DFT-PBEsol gives the Ir2In5 (001) surface (C2/c, No. 15) (film 11.4 angstroms in thickness) a density of states within about 0.2 eV of the Fermi level of 0.397 states/eV per atom.
rMS-RPBEl gives a slab cut parallel to the (100) plane of CaIrSn (around 11 Å in thickness, indices relative to the ordered structure's axes, outermost Ca exchanged for Sr) a density of states within about 0.2 eV of the Fermi level of 0.536 states/eV per atom.
r²SCAN+SOC predicts that the (11-20) surface of PtBi2Se (R-3m) (7.9 Å film) has a density of states within about 0.2 eV of the Fermi level of 0.558 states/eV per atom.
DFT-r2SCAN predicts that the (110) surface of ScAu2Al (Fm-3m) (11.5 Å film) has a density of states within about 0.2 eV of the Fermi level of 0.472 states/eV per atom.
DFT-PBEsol gives the Hf5In (110) surface (P4/mmm, No. 123) (film 6.6 angstroms in thickness) a density of states within about 0.2 eV of the Fermi level of 1.082 states/eV per atom.
DFT-PBEsol gives the (101) surface of WRh (P4/mmm) (6.7 Å film) a density of states within about 0.2 eV of the Fermi level of 0.867 states/eV per atom.
MS-B86bl predicts that the Ti3B4 (010) surface (Immm, No. 71) (film 4.8 angstroms in thickness) has a density of states within about 0.2 eV of the Fermi level of 0.643 states/eV per atom.
DFT-r2SCAN predicts that the (11-20) surface of Co2AgAl (P3m1) (5.4 Å film) has a density of states within about 0.2 eV of the Fermi level of 0.608 states/eV per atom, a spin polarisation near the Fermi level of -45.84 % and a largest spin moment on one atom of 2.155 μB.